Formula  Space group  Case  Method  Remark  ΔH_f (E_F = E_VBM + E_g/2) [eV]
sulvanite (Cu3VS4)  -  iron-for-copper substitution (Fe_Cu), in the growth limit that most favours this defect  r2SCAN with HSE06 band edges  -  0.05
LaZnSbO  P4/nmm, tetragonal  antimony antisite on the oxygen site (Sb_O), in the growth limit that most favours this defect  r2SCAN with HSE06 band edges  -  4.77
ZrAc2Cs2Se6  C2/m, monoclinic  substitutional Tm impurity at the Ac site, growth conditions giving the lowest defect formation energy  r2SCAN+rVV10 with HSE06 band edges  -  0.06
Cu2HgSiTe3Se  Cm, monoclinic  vacant silicon site (Va_Si), in the growth limit that most favours this defect  r2SCAN+rVV10 with HSE06 band edges  further charges may be stable  1.85